Computed values

Within DFT-LDA, Mg2Si2As3P (No. 5) (remark: doubtful: it includes the strain energy of another functional's geometry) is found to have an energy of mixing from MgSiP2 and MgSiAs2 in the I-42d structure of 1.939 meV/atom.